Simulation summary

The ligand transfer F* + Hacac → acac* + HF, which hands acac to the added Ga atom (originally bonded to 6 F) on GaF₃(011̄2) with one added GaF₃ unit (2.01 nm² cell) was studied in r²SCAN+rVV10 (remark: this method missed its lab check on barriers; a bond has opened before the start, over an unknown barrier; a higher saddle may lie on the way; the barrier may be largely the molecule's release from another site), where its activation energy from the adsorbed state equals 1.55 eV, its energy of the transition state relative to the isolated reactants equals -0.70 eV and its ETS − E_products(ads) equals 0.24 eV. Within r²SCAN+rVV10, the etch step CH2F2(g) → CH2F (on 1 O and 1 Sr) + F (on 2 Sr), with the surface's Ti-O and Sr-O parted (CH2F2 breaking its C-F bond) on SrO termination of the clean tetragonal SrTiO₃(001) surface (1.21 nm² cell) (remark: not checked against measurements) is found to have an adsorption energy before reaction (negative if bound) of -0.56 eV and an energy change from the separated reactants to the product of -2.37 eV. An ordered monolayer of the amine C8H19N (R-NH2 → RNH2*, R = octyl) on clean Nb(110) single-crystal surface (4.34 molecules per nm², 1 per cell) was studied in BEEF-vdW on rev-vdW-DF2 geometries (remark: not checked against measurements), where its reaction energy per molecule relative to the uncoated surface and gas-phase molecules (negative = favorable) equals -1.24 eV and its work function Φ of the uncoated substrate equals 4.68 eV. Interstitial O in NbC (Fm-3m) (another low site, O takes a site of C and pushes that atom out, O next to 6 Nb and 1 C, host C displaced off the lattice sites, 0.36 Å from the nearest ideal C site) was studied in r²SCAN, where its QTAIM atomic charge q(O) equals -1.35 e and its QTAIM atomic basin volume of O equals 10.4 Å3. The recoil ejection of Ge from the surface of clean Ge(100)-p(2×2) buckled-dimer surface after addition of 1.6 O atoms per nm² (kick along the outward normal to the Ge atom, which has 3 Ge-Ge and 2 Ge-O bonds to the surface and lies 0.82 Å below the highest atom, 1.28 nm² cell at 0 K, one trajectory after a recoil of 5.984 eV, the departing fragment being the kicked atoms with any ligands that hung on them, less any that have broken away) was studied in r²SCAN molecular dynamics, where its kinetic energy of the departing fragment along the surface normal at t = 146.99 fs equals 0.49 eV, its kinetic energy of the departing fragment along the surface normal at t = 197.99 fs equals 0.31 eV and its kinetic energy of the departing fragment along the surface normal at t = 257.98 fs equals 0.22 eV. Within ωB97M-V//ωB97X-D3(BJ), the gas-phase dissociation GaCl2(hmds)⁻ → GaCl2⁻ + hmds (hmds: bis(trimethylsilyl)amido) (remark: not checked against measurements) is found to have a ΔE_diss(0 K) of 2.27 eV. Sn at the Rh position in rhodium aluminide (Pm3̄m) was studied in optB86b-vdW on r²SCAN geometries (remark: not checked against measurements; may not be converged with the cell's size), where its defect formation energy of dissolved Sn, chemical potentials fixed by bulk Sn and bulk Rh equals 4.84 eV. an O vacancy near the interface of nitrided SiO2 on 4H-SiC(11-20) (2.6 Å into the amorphous SiO2 from interface 1, at a site bonded to 2 Si) was studied in HISS (remark: one site in one model; its rebonding leaves an atom further out short of a bond; not converged with the cell's size; a charge may be bound only by the small cell; the same calculation in HSE06 missed its lab check), where its disproportionation energy U_eff for 2 D^q → D^(q+1) + D^(q−1), q = +1 equals -2.26 eV.